Crystal & Space group & System & Functional & Remark & Formation energy [eV/atom] \\
\hline
Ag2Cu5 & R-3m & - & PBEsol & - & 0.1 \\
Ti$_2$V$_2$SSe$_7$ & #156 & - & SOGGA & doubtful: it includes the strain energy of another functional's geometry & -0.9 \\
ZrFeSb & #186 & - & r2SCAN & doubtful & -0.4 \\
Zr$_3$Co$_3$Zn$_2$Hg & #38 & Amm2-ordered, unlike-pair fraction 50% & HSE06 & doubtful: it includes the strain energy of another functional's geometry & -0.3 \\
Co$_2$ZnSn$_4$ & #166 & - & HSE06 & doubtful: it includes the strain energy of another functional's geometry & 0.1 \\
Ti$_2$MoSe$_2$Te$_4$ & #156 & - & PET-OMat-S (machine-learned potential) & doubtful: it includes the strain energy of another functional's geometry & -0.6 \\
ordered Mg$_{0.625}$Cd$_{0.375}$ & #65 & - & PBEsol & - & -0.1 \\
Ir2Ta & Pnma & - & N12 & - & -0.6 \\
Sn$_4$Si$_3$ & #160 & - & MS-B86bl & doubtful: it includes the strain energy of another functional's geometry & 0.2 \\
Co$_2$Pt$_3$Ni$_3$ & #6 & - & PBEsol & - & -0.1 \\
Mn$_5$B$_2$Sn & #140 & - & SCAN+rVV10 & doubtful: it includes the strain energy of another functional's geometry & -0.1 \\
MnCo$_3$Pt$_2$Ni$_2$ & #115 & - & PBEsol & - & -0.1 \\
LaAg$_4$Al$_2$ & #139 & - & r2SCAN & - & -0.3 \\
TaMoNiAl & #216 & - & LDA & - & -0.1 \\
Pb$_3$Ge$_5$Se$_2$Te$_6$ & #8 & - & PBEsol & - & -0.2 \\
SnTe$_2$ & #164 & - & r2SCAN+D3(BJ) & - & -0.1 \\
HgCu$_5$ & #123 & - & HSE06 & doubtful: it includes the strain energy of another functional's geometry & 0.1 \\
NbCu & #129 & - & RPA@r2SCAN & - & 0.1 \\
Zr$_4$CrC$_2$N$_3$ & #107 & - & PBEsol & not the ground state & -1.2 \\
TiTa2Si2 & P4/mbm & - & r2SCAN & - & -0.7 \\
LiCuAl2Se2S2 & C2 & - & r2SCAN+rVV10 & doubtful: it includes the strain energy of another functional's geometry & -1.1 \\
Al$_7$P$_5$As$_2$ & #119 & - & MACE-MPA-0+D3(BJ) (machine-learned potential) & - & -0.5 \\
As$_2$S$_2$Se & #71 & - & revTPSS & doubtful: it includes the strain energy of another functional's geometry & 0.0 \\
Cs$_2$CuAuI$_6$ & #139 & - & HSE06 & - & -0.9 \\
K$_2$CaH$_4$ & #139 & - & PET-MAD-S 1.6+D3(BJ) (machine-learned potential) & - & -0.4 \\
MgSnF6 & Fm-3m & - & HSE06 & doubtful: it includes the strain energy of another functional's geometry & -3.0 \\
Hf$_3$SiO$_8$ & #121 & - & HSE06 & - & -3.4 \\
CaCdGe$_2$As$_4$ & #1 & - & HSE06 & doubtful: it includes the strain energy of another functional's geometry & -0.3 \\
ordered PtIn$_{0.2}$Al$_{0.8}$ & #123 & - & PET-OMAD-S (machine-learned potential) & - & -0.8 \\
Ag$_2$CoSiTe$_4$ & #121 & - & BLYP & doubtful: it includes the strain energy of another functional's geometry & 0.1 \\
Y$_3$In$_2$N$_5$ & #71 & - & PBEsol & - & -1.0 \\
PbHgSe$_2$ & #156 & - & RPA@r2SCAN & - & -0.4 \\